Simulation summary

* Ge1 S2 Se12 Si6 [I-4, tetragonal], gap: HSE06, wavelength: 190, period: 100, width: 30, height: 150: r²SCAN with the gap of HSE06, with independent particles film refractive index at 190 nm 2.26, film extinction coefficient at 190 nm 1.21